## bixbyite In2O3 (Ia-3), K on In's site, S6-symmetric In site, charge -2
DFT (r2SCAN) results
distance of the potassium atom from its nominal lattice position: 0.00 angstrom

## α-gallium nitride, potassium replacing gallium (KGa), in the q = -2 charge state
DFT (r2SCAN) results
distance of the potassium atom from its nominal lattice position: 0.12 angstrom